Simulation summary

Within r2SCAN+rVV10, the reaction La-O + HBr → La-Br + H-O of one molecule with one La-O bond in amorphous La2O3 (at one 2.36 Å bond picked for a low product, with the attacked La bonded to 6 O, and the leaving O to 3 La at angles of 105° and 114° to the bond, in the product) (remark: a learned potential made the glass; other bonds change too; the molecule falls apart with no barrier; the attacked bond doesn't fully break) is found to have a distance of the departing oxygen atom from the attacked lanthanum atom of 2.55 Å, a La–Br distance (attacked atom to the molecule's Br) of 3.24 Å, a distance between the Br of the molecule and the transferred H of 3.34 Å and an internuclear distance r from the migrating H to the leaving-group O of 1.01 Å.
The reaction La-O + CH3OH → La-OCH3 + H-O of one molecule with one La-O bond in LaAlO3 (amorphous) (initial state, molecule next to a typical 2.64 Å bond, attacked La [7 O], leaving O [2 Al, 1 La, 92° and 113° to the bond]) was studied in r2SCAN+rVV10 (remark: a learned potential made the glass; other bonds change too), where its distance of the departing oxygen atom from the attacked lanthanum atom equals 3.09 Å, its La–O distance (attacked atom to the molecule's O) equals 2.50 Å, its distance between the O of the molecule and the transferred H equals 1.00 Å and its internuclear distance r from the migrating H to the leaving-group O equals 1.64 Å.